Calculated properties

According to LDA, Nb substituting for Hf in Li2HfO3 in C2/m (25% Nb) (remark: doubtful: the moment doesn't fit the electron count, so bands are partly filled on this k-mesh) has a net spin magnetisation per cell of 0.828 μ_B and a maximum spin magnetic moment on a single atom of 0.495 μ_B.

According to vdW-DF, Sn substituting for Sb in TaSbO5 in Pm (1 in 4) (remark: doubtful) has a net spin magnetisation per cell of 0.044 μ_B and a maximum spin magnetic moment on a single atom of 0.007 μ_B.

According to r²SCAN, a substitutional As impurity at the Si site in TiPtSi in Pnma, No. 62 (25% As doping) (remark: doubtful: the moment doesn't fit the electron count, so bands are partly filled on this k-mesh) has a net spin magnetisation per cell of 0.649 μ_B and a maximum spin magnetic moment on a single atom of 0.229 μ_B.

At the r²SCAN level, a substitutional N impurity at the O site in rhombohedral LiNbO<sub>3</sub> in R3c, No. 161 (1 out of 24) shows a net spin magnetisation per cell of 1 μ_B and a maximum spin magnetic moment on a single atom of 0.634 μ_B.

At the GGA-PBEsol level, a neutral Si monovacancy in SiGe<sub>2</sub>N<sub>4</sub> in P2<sub>1</sub>/m, No. 11 (28 atoms/cell) shows a net spin magnetisation per cell of 4 μ_B.

According to GGA-PBE, a neutral N monovacancy (site 2 of 4) in ScAl<sub>5</sub>N<sub>6</sub> in R3, No. 146 (24 atoms/cell) has a net spin magnetisation per cell of 0.920 μ_B and a maximum spin magnetic moment on a single atom of 0.150 μ_B.

At the LDA level, a neutral Sb monovacancy (site 2 of 3) in BiSb<sub>3</sub>Se<sub>3</sub>Te<sub>3</sub> in Cm, No. 8 (30 atoms/cell) (remark: doubtful) shows a net spin magnetisation per cell of 0.003 μ_B and a maximum spin magnetic moment on a single atom of 0.001 μ_B.

At the GGA-PBEsol level, a substitutional Y impurity at the Ca site in anhydrite II (CaSO<sub>4</sub>) (25% Y doping) shows a net spin magnetisation per cell of 0.919 μ_B.

According to GGA-PBEsol, a neutral Zr-on-Pb antisite defect in a sheet of PbZrS<sub>2</sub>F<sub>2</sub> (24 atoms/cell) has a net spin magnetisation per cell of 2 μ_B and a maximum spin magnetic moment on a single atom of 0.521 μ_B.

According to LDA, Zn substituting for B in a sheet of AlBN2 (1 in 8) has a net spin magnetisation per cell of 1 μ_B and a maximum spin magnetic moment on a single atom of 0.092 μ_B.

According to vdW-DF-C09, a substitutional P impurity at the O site (next to 3 Mg and 3 Zn) in ordered Mg<sub>0.75</sub>Zn<sub>0.25</sub>O in P2<sub>1</sub>/m, No. 11 (1 out of 16) (remark: doubtful) has a net spin magnetisation per cell of 0.250 μ_B and a maximum spin magnetic moment on a single atom of 0.107 μ_B.

According to LDA, a neutral Si monovacancy in ordered Ge<sub>1.5</sub>Si<sub>1.5</sub>N<sub>4</sub> in R3, No. 146 (28 atoms/cell) has a net spin magnetisation per cell of 4 μ_B and a maximum spin magnetic moment on a single atom of 0.259 μ_B.

According to GGA-PBE, a substitutional N impurity at the O site (next to 3 Al and 1 Ga) in β-GaAlO<sub>3</sub> (16.7% N doping) has a net spin magnetisation per cell of 1 μ_B and a maximum spin magnetic moment on a single atom of 0.471 μ_B.

According to GGA-PBE, a substitutional N impurity at the O site (next to 1 Ga and 3 In) in InGaZnO<sub>4</sub> in R3m, No. 160 (1 out of 16) has a net spin magnetisation per cell of 1 μ_B and a maximum spin magnetic moment on a single atom of 0.378 μ_B.

At the r²SCAN level, a substitutional Bi impurity at the Pb site (site 2 of 2) in Pb<sub>2</sub>SnTiO<sub>6</sub> in R3m, No. 160 (1 out of 6) (remark: doubtful: the moment doesn't fit the electron count, so bands are partly filled on this k-mesh) shows a net spin magnetisation per cell of 0.686 μ_B and a maximum spin magnetic moment on a single atom of 0.477 μ_B.

According to PBE+D3, Ge substituting for N in wurtzite InN in P63mc (1 in 18) (remark: doubtful) has a net spin magnetisation per cell of 0.905 μ_B.

According to optB88-vdW, a substitutional O impurity at the N site (site 1 of 2) in BN in P-6m2, No. 187 (1 out of 24) has a net spin magnetisation per cell of 0.997 μ_B and a maximum spin magnetic moment on a single atom of 0.077 μ_B.

At the PBEsol+U level, Ag substituting for Ca (site 1 of 3) in CaZnO2 in P3m1 (1 in 12) shows a net spin magnetisation per cell of 0.994 μ_B and a maximum spin magnetic moment on a single atom of 0.326 μ_B.

According to GGA-PBEsol, a neutral O monovacancy (next to 2 Ti) in Ba<sub>3</sub>ZrTi<sub>2</sub>O<sub>9</sub> in P-3m1, No. 164 (30 atoms/cell) (remark: doubtful: the moment doesn't fit the electron count, so bands are partly filled on this k-mesh) has a net spin magnetisation per cell of 1.07 μ_B and a maximum spin magnetic moment on a single atom of 0.135 μ_B.

According to PBEsol+D3(BJ), a neutral Sb-on-Ga antisite in zinc-blende GaSb in F-43m (32-atom cell) (remark: doubtful) has a net spin magnetisation per cell of 0.476 μ_B and a maximum spin magnetic moment on a single atom of 0.077 μ_B.

At the GGA-PBE level, Sn substituting for As in K2AgAs in Cmcm (12.5% Sn) shows a net spin magnetisation per cell of 1 μ_B and a maximum spin magnetic moment on a single atom of 0.148 μ_B.

According to GGA-PBEsol, a substitutional Cd impurity at the Sc site in ScSbO<sub>4</sub> in I-4, No. 82 (1 out of 8) has a net spin magnetisation per cell of 1 μ_B and a maximum spin magnetic moment on a single atom of 0.153 μ_B.

According to r²SCAN, a substitutional In impurity at the Mn site in wolframite-type MnMoO<sub>4</sub> (1 out of 4) (remark: not the ground state; doubtful: the moment doesn't fit the electron count, so bands are partly filled on this k-mesh) has a net spin magnetisation per cell of 14.92 μ_B and a maximum spin magnetic moment on a single atom of 4.329 μ_B.

According to AM05, N substituting for O (next to 2 Hf) in GeHf2O6 in C222 (16.7% N) has a net spin magnetisation per cell of 1 μ_B and a maximum spin magnetic moment on a single atom of 0.604 μ_B.

According to r²SCAN, a substitutional Cu impurity at the Zn site (site 1 of 5) in MgZn<sub>5</sub>O<sub>6</sub> in Cm, No. 8 (1 out of 15) has a net spin magnetisation per cell of 1 μ_B and a maximum spin magnetic moment on a single atom of 0.661 μ_B.

According to WC, a neutral Ga monovacancy (site 1 of 2) in ordered In<sub>0.5</sub>GaAl<sub>0.5</sub>O<sub>3</sub> in R3, No. 146 (40 atoms/cell) has a net spin magnetisation per cell of 3 μ_B and a maximum spin magnetic moment on a single atom of 0.365 μ_B.

According to r²SCAN, a neutral Ge monovacancy in ordered Ge<sub>0.5</sub>Si<sub>0.5</sub>O<sub>2</sub> in Cmmm, No. 65 (24 atoms/cell) has a net spin magnetisation per cell of 3.977 μ_B and a maximum spin magnetic moment on a single atom of 0.584 μ_B.

At the GGA-PBE level, a neutral B monovacancy in GaBP<sub>2</sub> in R3m, No. 160 (28-atom supercell under +1.6% (0001) biaxial strain ({111} of the parent cubic lattice)) (remark: doubtful: the moment doesn't fit the electron count, so bands are partly filled on this k-mesh) shows a net spin magnetisation per cell of 0.701 μ_B and a maximum spin magnetic moment on a single atom of 0.057 μ_B.

At the GGA-PBE level, a neutral P self-interstitial in In<sub>2</sub>GaP<sub>3</sub> in P3m1, No. 156 (24 atoms/cell) (remark: doubtful) shows a net spin magnetisation per cell of 0.109 μ_B and a maximum spin magnetic moment on a single atom of 0.019 μ_B.

According to GGA-PBE, a neutral Ti monovacancy (site 2 of 3) in ordered Hf<sub>0.25</sub>Ti<sub>0.75</sub>O<sub>2</sub> in P2, No. 3 (24 atoms/cell) (remark: doubtful) has a net spin magnetisation per cell of 4.001 μ_B and a maximum spin magnetic moment on a single atom of 0.592 μ_B.

According to optB88-vdW, a substitutional Ag impurity at the Mg site in ordered Mg<sub>0.4</sub>Zn<sub>0.6</sub>O in R-3m, No. 166 (1 out of 8) has a net spin magnetisation per cell of 1 μ_B and a maximum spin magnetic moment on a single atom of 0.349 μ_B.

At the GGA-PBE level, Si substituting for As in KMg3ZnAsO3 in Amm2 (1 in 4) shows a net spin magnetisation per cell of 1.001 μ_B and a maximum spin magnetic moment on a single atom of 0.209 μ_B.